Computed values

HfPd6Zn (P4/mmm), +0.75% biaxial strain in the (001) plane; WC; N(E) within ~0.2 eV of EF 0.826 states/eV per atom